r2SCAN shifted to the HSE06 gap gives beta-VO(PO4) (space group Pnma) a static refractive index n(0) of 2.03, an ε_inf of 4.13, a real refractive index (589 nm) of 2.13, a birefringence Δn at long wavelengths of 0.030, a Δn(589 nm) of 0.013 and an Abbe number of 14.

r2SCAN meta-GGA predicts that LaMgPdSi2 (space group I-4m2, No. 119) has a rigidity modulus of 64.0 GPa, an elastic modulus of 158 GPa, a ν of 0.23, a theoretical density of 5.60 g/cm³, a bulk modulus of elasticity of 98.4 GPa and a Ranganathan–Ostoja-Starzewski anisotropy index of 0.19.

r2SCAN meta-GGA predicts that AgCuV2O6 (space group C2/c, No. 15) has an electric field gradient Vzz at V of -3.41 ×10²¹ V/m², a V-site field-gradient asymmetry parameter of 0.11, a size of the V NMR quadrupolar coupling CQ of 4.28 MHz and a highest zero-field quadrupole resonance frequency of the V nuclei of 0.917 MHz.

r2SCAN meta-GGA gives ScMg2Pt3 (space group P4/mmm, No. 123) (remark: metallic, and in good metals electrons carry most of the heat) a ratio of bulk to shear moduli (K/G) of 3.10, a longitudinal wave velocity of 4.15 km/s, a shear wave velocity of 1.97 km/s, an average sound speed v_avg of 2.22 km/s, a Debye characteristic temperature of 261 K and a minimum phonon thermal conductivity of 0.70 W m-1 K-1.

r2SCAN meta-GGA predicts that CuAuSi (space group F-43m, No. 216) has an average volume per atom of 15.8 Å³ per atom.

r2SCAN meta-GGA predicts that YPt3Sb (space group I4mm, No. 107) has a DOS at the Fermi level of 0.40 per eV per atom.

r2SCAN meta-GGA predicts that Mg6RhAg (space group I4/mmm, No. 139) has an electric field gradient Vzz at Rh of -1.68 ×10²¹ V/m², a Rh-site field-gradient asymmetry parameter of 0.00, an electric field gradient Vzz at Ag of 6.95 ×10²¹ V/m² and an Ag-site field-gradient asymmetry parameter of 0.00.

r2SCAN meta-GGA predicts that La2Au3Al4Si (space group P-4m2, No. 115) has an electric field gradient Vzz at La of -5.85 ×10²¹ V/m², a La-site field-gradient asymmetry parameter of 0.96, a size of the La NMR quadrupolar coupling CQ of 29.1 MHz, a highest zero-field quadrupole resonance frequency of the La nuclei of 5.63 MHz, an electric field gradient Vzz at Si of -4.53 ×10²¹ V/m² and a Si-site field-gradient asymmetry parameter of 0.00.

r2SCAN+U gives Sr2NiRhO6 (space group Fm-3m, No. 225) a magnetic moment per atom of 0.00 Bohr magnetons per atom.

r2SCAN meta-GGA gives strontianite (SrCO3) (space group Pnma) an elastic tensor component C44 of 38.9 GPa, an elastic tensor component C55 of 35.9 GPa and an elastic tensor component C66 of 28.1 GPa.

r2SCAN meta-GGA predicts that ScCuZn2 (space group Fm-3m, No. 225) has a number of 3d electrons per scandium atom in filled states of 2.5, a Sc 3d-band center vs. EF (occupied states) of -1.92 eV, a number of 3d electrons per copper atom in filled states of 9.8, a Cu 3d-band center vs. EF (occupied states) of -3.08 eV, a number of 3d electrons per zinc atom in filled states of 9.9 and a Zn 3d-band center vs. EF (occupied states) of -7.54 eV.

r2SCAN+rVV10 predicts that Y3AgS (space group Pnma) has an average volume per atom of 25.2 Å³ per atom.